First-principles data

At the PBEsol+D3 level, a two-dimensional structure of Al4TeSe2S (remark: doubtful) shows a valence band maximum below the vacuum level of 5.30 eV.
At the PBEsol+D3(BJ) level, a two-dimensional structure of ordered AlSe0.5S0.5 shows a valence band maximum below the vacuum level of 5.94 eV.